DFT results

* Cu₂ZrO₅ in P1̄: r2SCAN ΔE_f -1.7 eV per atom
* CoRuF₆ in P1̄: r2SCAN+U+rVV10 volume per atom 12 Å3/atom
* MnCo₂Ga₄ in Cmmm: r2SCAN volume per atom 14 Å3/atom
* TiP-type HfAs, no spin: r2SCAN+rVV10 volume per atom 20 Å3/atom
* FeCoAl₃ in P4mm: r2SCAN ΔE_f -0.3 eV per atom
* Mn₂Al₅ in P4/mbm, (210) surface plane: r2SCAN E_surf 1.4 J m⁻²
* CrZn3P4 in C2/m: r2SCAN+rVV10 total magnetic moment per atom 0.0 Bohr magnetons per atom
* MnCoAl₂ in P4₂/mmc: r2SCAN modulus of elasticity in shear 85 GPa, elastic modulus 203 GPa
* CsMoO₃F in P4bm: HSE06 with spin-orbit coupling ΔE_g (smallest vertical gap minus band gap, HSE06 with SOC) 0.00 eV, E_g(HSE06) − E_g(HSE06+SOC) 0.00 eV
* antifluorite Mg₂Ge in Fm3̄m: r2SCAN crystallographic density D_x 3.12 g/cc, decomposition energy (negative if stable) -101 meV atom⁻¹, atomization energy per atom 2.79 eV per atom; vs measured: density 3.08 g/cm³ (antifluorite)
* CuGe₂O₅ in P2/m: r2SCAN volume per atom 10 Å3/atom
* mullite-type Bi₂Fe₄O₉, transition: Néel: HSE06 fit to orders θ_CW (HSE06, fit to magnetic configurations) -901 K
* Fe3BeSi2 in P-3m1: PBEsol volume per atom 10 Å3/atom
* PtSi₃ in P3̄m1: PET-MAD, harmonic, on a structure that the potential relaxed and DFT didn't minimum optical mode frequency at Γ from a machine-learning force field (MLFF, imaginary modes negative) 7 1/cm, highest Γ-point phonon frequency without LO-TO splitting (machine-learning potential) 504 1/cm, lowest cell-doubling zone-boundary phonon frequency (MLIP, imaginary modes shown as negative) 3 1/cm, most negative phonon frequency (MLIP, 0 if no imaginary modes) 0 1/cm, MLIP maximum phonon frequency 504 1/cm, average phonon frequency from a machine-learning interatomic potential 257 1/cm
* Ba₂Co₂O₅ in I4₁/amd: r2SCAN E(lowest non-altermagnetic order) − E(lowest altermagnetic order) -24.5 meV per magnetic atom
* Cu₂ZrO₃ in Pnna: r2SCAN crystallographic density D_x 6.14 g/cc, decomposition energy (negative if stable) 137 meV atom⁻¹, atomization energy per atom 5.66 eV per atom